Calculated properties

## Mn3Si2 (R-3m)
PBEsol results
formation energy: -0.3 eV per atom

## ordered CaGa1.5Al0.5 (Cm, #8)
PBEsol results
formation energy: -0.5 eV per atom

## Ti2VTa3Ge3 (Amm2, #38)
optPBE-vdW results
formation energy: -0.4 eV per atom

## Y6S3Te2Se4 (P1, #1)
MACE-MPA-0+D3(BJ) (machine-learned potential) results
formation energy: -1.8 eV per atom

## Mg13Mn (C2/m)
r2SCAN results
remark: not the ground state
formation energy: 0.0 eV per atom

## RaCa2Sb2 (P-3m1, #164)
SCAN results
remark: doubtful: it includes the strain energy of another functional's geometry
formation energy: -1.1 eV per atom

## Hf3Nb3B4 (Amm2, #38)
HSE06 results
formation energy: -0.6 eV per atom

## Ge3As2Sb (C2/m, #12)
LDA results
remark: doubtful: it includes the strain energy of another functional's geometry
formation energy: 0.0 eV per atom

## RuCo4Cu9 (P-6m2, #187)
rVV10 results
remark: doubtful: it includes the strain energy of another functional's geometry
formation energy: 0.2 eV per atom

## Fe5Co2 (R-3m, #166)
vdW-DF2 results
remark: doubtful: it includes the strain energy of another functional's geometry
formation energy: 0.0 eV per atom

## YRu2 (P63/mmc)
HSE06 results
remark: doubtful: it includes the strain energy of another functional's geometry
formation energy: -0.3 eV per atom

## V16ON (Cmmm)
PBEsol results
formation energy: -0.5 eV per atom

## Ag2SiSeTe2 (Cmc2_1, #36)
HSE06 results
formation energy: -0.2 eV per atom

## Mg4Zr4Pd3Pt5 (Cm, #8)
r2SCAN+SOC results
remark: doubtful: it includes the strain energy of another functional's geometry
formation energy: -0.9 eV per atom

## Y3GaSe6 (Cmc2_1, #36)
r2SCAN results
formation energy: -1.8 eV per atom

## Zr2S3OI4 (P1, #1)
LDA results
remark: doubtful: it includes the strain energy of another functional's geometry
formation energy: -1.5 eV per atom

## VTiSi4 (F222, #22)
SevenNet-l3i5 (machine-learned potential) results
formation energy: -0.5 eV per atom

## Co2Al5 (P6_3/mmc, #194)
r2SCAN-L results
remark: doubtful: it includes the strain energy of another functional's geometry
formation energy: -0.5 eV per atom
lab value: formation enthalpy = -70 kcal/mol (298 K)

## rutile SnO2 (P42/mnm)
SevenNet-l3i5 (machine-learned potential) results
formation energy: -1.6 eV per atom
lab value: formation enthalpy = -581 kJ/mol (tetragonal, 293 K)

## WRu2Ga (P4/mmm)
PET-OMAD-S (machine-learned potential) results
formation energy: -0.2 eV per atom

## YLuS3 (Cmcm)
r2SCAN results
formation energy: -2.4 eV per atom

## Y2Au2Hg3 (C2/m, #12)
PET-MAD-S 1.6 (machine-learned potential) results
formation energy: -0.6 eV per atom

## NdBiSbO4I (I4/mmm, #139)
PBEsol results
formation energy: -2.0 eV per atom

## CoCuPt2NiAl5 (Amm2, #38)
SevenNet-0 (machine-learned potential) results
remark: doubtful: it relaxed to a cell whose proportions differ from the given one's by over 8%
formation energy: -0.7 eV per atom

## V2WSi3Ge3 (C2, #5)
HSE06 results
formation energy: -0.2 eV per atom

## Zr2TiPd3GeSi2 (Imm2)
SevenNet-l3i5 (machine-learned potential) results
formation energy: -0.7 eV per atom

## Sr4TiRuO8 (Cmmm, #65)
PBEsol results
formation energy: -2.7 eV per atom

## CuGa4Al (I4/mcm, #140)
LDA results
remark: doubtful: it includes the strain energy of another functional's geometry
formation energy: 0.0 eV per atom

## Ta2NbRu3 (P4/mmm, #123)
r2SCAN results
formation energy: -0.3 eV per atom

## Sr2Pd6Cu3Ag (P-6m2, #187)
BEEF-vdW results
formation energy: -0.4 eV per atom

## Ti2Pt (I4/mmm, #139)
HSE06 results
remark: doubtful: it includes the strain energy of another functional's geometry
formation energy: -0.8 eV per atom

## Sc2Ru6B (Fm-3m, #225)
PET-MAD-S 1.6 (machine-learned potential) results
formation energy: -0.3 eV per atom